r²SCAN+rVV10 gives neutral interstitial Cu in RaCuB2O5 in C2, #5 (27-atom supercell) (remark: doubtful) a net spin moment of the cell of 2 μB.

DFT-PBEsol predicts that a Pd substitutional on Ru in RuIr3Co3 in P6_3/m, #176 (1/4 substitution) (remark: doubtful) has a net spin moment of the cell of 16.71 μB.

DFT (LDA) gives Ca substituting for Zr in ZrS3 in P21/m (1 in 8) a net spin moment of the cell of 1.934 μB and a largest spin moment on one atom of 0.296 μB.

DFT (LDA) gives an In substitutional on Hf in o-HfO2 in Pca2_1, #29 (1/8 substitution) a net spin moment of the cell of 0.980 μB and a largest spin moment on one atom of 0.135 μB.

DFT-r2SCAN gives a vanadium substitutional on Si in orthorhombic MgSiN2 in Pna2_1, #33 (1/8 substitution) a net spin moment of the cell of 1 μB and a largest spin moment on one atom of 0.810 μB.

optB86b-vdW predicts that a Ge substitutional on Al (site 3 of 4) in CdAl4As4S in R3m, #160 (1/16 substitution) (remark: doubtful: the moment doesn't fit the electron count, so bands are partly filled on this k-mesh) has a net spin moment of the cell of 0.634 μB and a largest spin moment on one atom of 0.102 μB.

DFT-r2SCAN gives a Sc substitutional on Hf in Sr2HfSnO6 in P2_1/c, #14 (1/4 substitution) a net spin moment of the cell of 0.998 μB and a largest spin moment on one atom of 0.096 μB.

r²SCAN+D3(BJ) predicts that a Ca substitutional on Rb in Rb2LiInF6 in Fm-3m, #225 (1/8 substitution) has a net spin moment of the cell of 1 μB and a largest spin moment on one atom of 0.207 μB.

DFT-r2SCAN gives a neutral Ba-on-K antisite in K2BaMo2O8 in R-3m (26-atom cell) a net spin moment of the cell of 1 μB and a largest spin moment on one atom of 0.396 μB.

r²SCAN+D3(BJ)-ATM predicts that a neutral Ga vacancy defect in BaSrGa4O8 in Imm2, #44 (28-atom supercell) has a net spin moment of the cell of 3 μB and a largest spin moment on one atom of 0.723 μB.

optB88-vdW gives a neutral Al vacancy defect in InAlAsSb in R3m, #160 (28-atom supercell) (remark: doubtful) a net spin moment of the cell of 0.001 μB and a largest spin moment on one atom of 0.000 μB.

MN15-L gives an Au substitutional on Mg in ilmenite-type MgGeO3 in R-3, #148 (1/8 substitution) a net spin moment of the cell of 1 μB and a largest spin moment on one atom of 0.536 μB.

DFT (LDA) gives a Te substitutional on Br (1-fold site) in MgInBr3 in Pnma, #62 (8.33% Te-doped) (remark: doubtful) a net spin moment of the cell of 0.400 μB and a largest spin moment on one atom of 0.128 μB.

DFT-PBEsol gives a Cu substitutional on Zn in ZnCrPO5 in P-1, #2 (1/4 substitution) a net spin moment of the cell of 1 μB and a largest spin moment on one atom of 2.356 μB.

r²SCAN+rVV10 gives a neutral F interstitial in BaCoSe2O8 in R-3, #148 (36-atom supercell) a net spin moment of the cell of 10 μB and a largest spin moment on one atom of 2.895 μB.

rVV10 gives neutral interstitial Hf in VHf3TaS10 in P3m1, #156 (45-atom supercell) (remark: doubtful) a net spin moment of the cell of 3.32 μB.